Task: estimate the r2SCAN result for P-site O in zinc-blende indium monophosphide (in the q = +1 charge state).
Answer: displacement of O from the lattice site 0.00 Å